Simulation summary

We ran hybrid DFT (HSE06) on Be substituting for Si in Ta2Si (space group I4/mcm) (1 in 8) and found that its substitution energy is 0.64 eV.
We ran hybrid DFT (HSE06) on a Ta dopant on a W site (Ta_W) in WAl₃ (space group Pmm2, #25) (1 out of 8) and found that its substitution energy is -0.49 eV.
We ran DFT-PBEsol on an Au dopant on a Pt site (Au_Pt) in SrPtH₄ (space group Immm, #71) (1 out of 6) and found that its substitution energy is 1.58 eV.
We ran hybrid DFT (HSE06) on a Sc dopant on a Ta site (Sc_Ta) in Ta₃W₂Mo₃ (space group R3̄m, #166) (1 out of 12) and found that its substitution energy is 1.78 eV.